Cs2PdBr4 (cesium palladium bromide) (P4/mmm); PET-OMAD-S (machine-learned potential); atomic volume 41 Å^3/atom
fcc La (Fm-3m), (311) surface, 10.8 Å film; RPBE (remark: doubtful: it includes the strain energy of another functional's geometry); surface energy σ 0.7 J/m2